First-principles data

Within r2SCAN with spin-orbit coupling, chalcopyrite ZnSiAs2 in I-42d is found to have a split-off energy of the valence edge in r2SCAN of 0.284 eV, a spin splitting at the valence edge in r2SCAN of 5 meV, a Rashba coefficient of the valence edge in r2SCAN of 0.25 eV Å, a share of the valence edge's spins on one axis in r2SCAN of 50 % and an overall share of the valence edge's spins on one axis in r2SCAN of 50 %.
MgZnSe2 in I-42d was studied in r2SCAN with spin-orbit coupling, where its split-off energy of the valence edge in r2SCAN equals 0.371 eV, its spin splitting at the valence edge in r2SCAN equals 0.000 meV, its Rashba coefficient of the valence edge in r2SCAN equals 0.01 eV Å, its spin splitting at the conduction edge in r2SCAN equals 0.000 meV and its Rashba coefficient of the conduction edge in r2SCAN equals 0.00 eV Å.
Within r2SCAN with spin-orbit coupling, Sr2HgAs2 in Cmc2_1, no. 36 is found to have a split-off energy of the valence edge in r2SCAN of 0.229 eV, a spin splitting at the valence edge in r2SCAN of 3 meV, a Rashba coefficient of the valence edge in r2SCAN of 0.33 eV Å, a share of the valence edge's spins on one axis in r2SCAN of 76 % and an overall share of the valence edge's spins on one axis in r2SCAN of 73 %.